[r²SCAN+rVV10] Ta2WAu2 [I4/mmm], (110) surface: surface energy = 2.4 J/m²
[PBEsol] Nb2AuN [Cmcm], (130) surface: surface energy = 2.1 J/m²